Simulation summary

* (010)-oriented ε-Ag3Sn surface, terminated by half a plane of Ag over AgSn: r2SCAN meta-GGA surface energy 0.80 J/m²
* (010)-oriented TaSbO4 surface [Pnna, #52], terminated by half a plane of Sb over O: r2SCAN meta-GGA surface energy 0.47 J/m²
* (001)-oriented SrYAgTe3 surface [Cmcm, #63], terminated by half a plane of SrAgTe over Te: r2SCAN+rVV10 surface energy 0.59 J/m²
* (0001)-oriented 6H-perovskite Ba3CoSb2O9 surface, terminated by half a plane of Co over BaO3: r2SCAN+U surface energy 0.98 J/m²